Computed values

We ran PET-MAD-S 1.6 (machine-learned potential) on NbGa in Cmmm (remark: doubtful: it relaxed to a cell whose proportions differ from the given one's by over 8%) and found that its Voigt–Reuss–Hill shear modulus is 65.59 GPa, its Hill-averaged Young's modulus is 166.9 GPa, its VRH Poisson's ratio is 0.272, its longitudinal wave speed cL in a polycrystal is 5.064 km/s, its polycrystalline transverse sound velocity is 2.832 km/s and its ΘD (elastic) is 368.6 K.

When RbBaSb in P4/nmm is calculated with r2SCAN (remark: doubtful), the harmonic mean of the directional hole effective masses is 1.230 m0.

We ran revTPSS on K2HSBr in P2_1/m (remark: doubtful: it includes the strain energy of another functional's geometry) and found that its formation energy from the elements is -1.2 eV per atom.

We ran LDA on Cr4IrRh3 in I4/mmm (remark: doubtful: the cell and its end members may not have kept one structure) and found that its mixing energy relative to CrRh and CrIr in the P4/mmm structure is -4.046 meV/atom.

When Ba2MgTe2F2 in P-4m2 is calculated with PBEsol+D3, the lowest zone-center optical phonon frequency (negative if imaginary) is 57.49 1/cm.

When HP-bismuth oxide (under biaxial strain of +0.8% in the (0001) plane) is calculated with r2SCAN0+SOC, the theoretical band-gap energy is 3.7 eV. In the lab, unstrained Bi2O3 (α, P21/c) shows a band gap of 2.84 eV (powder).

When CdGaBiSe in R3m is calculated with r2SCAN, the crystallographic density Dx is 6.414 g cm⁻³, the avg. NN distance rNN is 2.593 Å, the a-axis length is 4.416 Å, the c lattice constant is 21.61 Å and the mean distance d_avg of the 4 nearest atoms from the Bi site is 2.754 Å.

When Ba2CN2O in R-3m is calculated with HSE06, the formation energy from the elements is -1.4 eV per atom.

We ran SevenNet-0 (machine-learned potential) on ScRh2Si2 in I4/mmm and found that its c44 is 26.59 GPa, its VRH Poisson's ratio is 0.391, its longitudinal wave speed cL in a polycrystal is 5.651 km/s, its polycrystalline transverse sound velocity is 2.388 km/s and its ΘD (elastic) is 320.9 K.

We ran HSEsol on Al2In2PAsSb2 in Fmm2 (uniaxial strain ε = -1% along [100]) and found that its theoretical direct gap Eg,dir is 0.843 eV, its energy relative to the unstrained structure is 0.773 meV/atom and its tension-positive uniaxial stress is -0.916 GPa.

When LuC3O6H3 in R3m is calculated with r2SCAN, the theoretical direct gap Eg,dir is 4.482 eV.

When Mg2TaN3 in C2/m is calculated with r2SCAN, the formation energy from the elements is -1.3 eV per atom.